Simulation summary

- Ni-terminated (100) surface of δ-phase Ni2Si with adsorbed C atoms (lattice axes b < a < c), 1.05 nm² cell: rev-vdW-DF2 (remark: not checked against measurements; the surface itself rearranges; may be far too high, as forms that rebuild the surface were set aside) mean formation energy per adsorbate (7.6 per nm², against CH4(g) and H2(g)) 2.76 eV
- Cl adatom overlayer on Mo(110), 1.12 nm² cell: rev-vdW-DF2 mean formation energy per adsorbate (10.7 per nm², against Cl2(g)) -2.56 eV, mean formation energy per adsorbate (11.6 per nm², against Cl2(g)) -2.32 eV, mean formation energy per adsorbate (12.5 per nm², against Cl2(g)) -2.13 eV